DFT results

| formula | system | theory | remark | core-level Cu 2p3/2 binding energy (from the Fermi level, calibrated to one measured line) [eV] | core-level Cu 2p3/2 binding-energy shift (relative to the substrate's own line) [eV] |
|---|---|---|---|---|---|
| clean Cu(111) | surface Cu atom (bonded to 9 Cu, and to Zr of the adsorbate; 0.1 Å above the adsorbate-free surface's top heavy atom) beside intact adsorbed Zr(NEtMe)4, adsorption density 0.67 nm⁻² | PBEsol ΔSCF on r2SCAN+rVV10 geometries | its lab check passed, but had no case like this | 932.61 | -0.20 |